gas-phase reaction GeH3(NH2) → GeH3 + NH2; a collision-limit estimate on CCSD(T)//PBE0-D3(BJ) (remark: not checked against measurements); upper-limit estimate of log10(k∞ / s⁻¹) at T = 200 °C: -20.7; upper-limit estimate of log10(k∞ / s⁻¹) at T = 300 °C: -14.0; upper-limit estimate of log10(k∞ / s⁻¹) at T = 400 °C: -9.4